Computed values

Task: estimate the ωB97M(2)//PBE0-D3(BJ) result for the gas-phase reaction InMe2(NHiPr) → InHMe2 + HN=CMe2 (remark: not checked against measurements).
Answer: activation enthalpy at 298 K (one step) 121.2 kJ/mol

Q: What does r²SCAN+rVV10 give for (111)-oriented polar orthorhombic Hf0.5Zr0.5O2 (space group Pca2_1) between short-circuited (0001)-oriented ruthenium electrodes (single-domain ordered-alloy slab with 6 cation planes, hexagonal close-packed ruthenium strained to match it, abrupt contacts, P = 0 for cubic fluorite, oxygen excess of 1/4 per outermost cation at the top contact, P directed away from it) (remark: not checked against measurements)?
A: The out-of-plane zero-field polarization of the structure in the film's middle (counted from cubic fluorite) is 34.1 μC/cm², the electric displacement field in the film's middle is 34.5 μC/cm², the out-of-plane strain in the film's middle (relative to the bulk at the same in-plane lattice) is 0.0 % and the mean out-of-plane polar cation-anion offset in the bulk is 0.17 Å.

Task: estimate the PBE0-D3(BJ) on r²SCAN+rVV10 geometries result for the reaction Si-N + H2 → Si-H + H-N of one molecule with one Si-N bond in hydrogenated amorphous silicon nitride (a-SiN:H, 20 at.% H, Si44N62H26 supercell) (lowest among the bonds of this kind examined) (remark: barely checked against measurements; the glass is a bond-switching model; probably about 0.2 eV too low, to judge by coupled cluster on molecules; the attacked bond doesn't fully break).
Answer: transition-state energy (relative to the free gas and the empty glass) 1.10 eV

Task: estimate the r²SCAN ΔSCF on r²SCAN+rVV10 geometries result for a Si atom (bonded to 2 H and 2 Cl) of intact adsorbed SiH2Cl2 on (0001) face of ruthenium with 25% of its hcp hollows filled by oxygen in a 2×2 superstructure (surface coverage 0.99 nm⁻²) (remark: not checked against measurements; at best metastable, as a reacted form is lower).
Answer: core-level Si 2p3/2 binding-energy shift (relative to Si bonded to 2 H and 2 Cl in gaseous SiH2Cl2, after adding the adsorbate-free surface's work function) -1.64 eV, initial-state part of the Si 2p3/2 shift (relative to Si bonded to 2 H and 2 Cl in gaseous SiH2Cl2, after adding the adsorbate-free surface's work function) 0.69 eV and final-state (screening) part of the Si 2p3/2 shift (relative to Si bonded to 2 H and 2 Cl in gaseous SiH2Cl2, after adding the adsorbate-free surface's work function) -2.33 eV

Task: estimate the r²SCAN+rVV10 result for w-AlN:Sc with Sc at 16.7% of cation sites ((0001) film, equibiaxial strain +3%, one SQS realization (Al40Sc8N48), single polarization domain) (remark: not checked against measurements).
Answer: piezoelectric constant e33 2.87 C/m², piezoelectric constant e31 -0.57 C/m², piezoelectric constant e15 -0.09 C/m² and piezoelectric constant e31,f of a clamped film -2.25 C/m²

Q: What does scalar-relativistic r²SCAN give for the isolated neutral Kr–Sr diatomic system (zero of energy at infinitely separated atoms, lowest electronic state obtained) (remark: not checked against measurements)?
A: The interaction energy (0.3 Å apart) is 8699.4 eV, the interaction energy (0.35 Å apart) is 5866.4 eV, the interaction energy (0.4 Å apart) is 4065.7 eV, the interaction energy (0.45 Å apart) is 2940.0 eV, the interaction energy (0.5 Å apart) is 2191.3 eV and the interaction energy (0.6 Å apart) is 1178.1 eV.

Task: estimate the r²SCAN+rVV10//rev-vdW-DF2 result for the formation of SiOC(CH3)(CHC(CH3)(O))* and Cl* from SiClOC(CH3)(CHC(CH3)(O))* on the PtSi(011) surface terminated by Si atoms (axes chosen so that b < a < c) (remark: not checked against measurements).
Answer: reaction energy (each species adsorbed separately) 0.08 eV

Task: estimate the PW6B95-D3(BJ)//ωB97X-D3(BJ) result for the gas-phase protolysis Ni(tmeda)Cl2 + CH3OH → Ni(tmeda)(CH3O)Cl + HCl (tmeda: tetramethylethylenediamine) (remark: the same calculation in ωB97M-V missed its lab check on transition metals' reaction enthalpies).
Answer: reaction enthalpy at 298 K 103.4 kJ/mol

Q: What does LAK on r²SCAN geometries give for an O atom (bonded to 3 Ga; 3.04 Å from the defect) at interstitial H (charge -1; as a hydroxyl; nearest metals Ga at 2.4 Å, Ga at 2.7 Å, Ga at 2.8 Å, Ga at 2.9 Å and Ga at 3.1 Å) in amorphous Ga2O3 (remark: such values missed their lab check; a learned potential made the glass; metals trap two of the electrons, and in HSE06 such forms are almost never as stable as charge +1)?
A: The quadrupole coupling C_Q of ¹⁷O is 4.72 MHz.

Task: estimate the DFT-r2SCAN result for an O vacancy occupied by a single H atom in amorphous In-Ga-Zn-O (In:Ga:Zn = 5:1:3) (q = +1, H–In = 1.85 and 2.17 Å, nearest O at 2.79 Å from H) (remark: a learned potential made the glass; this method's wavenumbers just missed their lab check).
Answer: highest harmonic wavenumber of H 1419 cm-1 and Bader charge of H -0.47 e

Task: estimate the optB88-vdW//rev-vdW-DF2 result for the reaction Mo(N(CH3)2)* + O* → Mo(CH3NCH2)* + OH* on Mo(321) (remark: the same calculation in rev-vdW-DF2 missed its lab check).
Answer: activation barrier from the separately adsorbed reactants 1.28 eV

Task: estimate the ωB97M-V//ωB97X-D3(BJ) result for the gas-phase dissociation GeH2(OMe) → GeH(OMe) + H (remark: not checked against measurements).
Answer: bond dissociation energy at 0 K 1.69 eV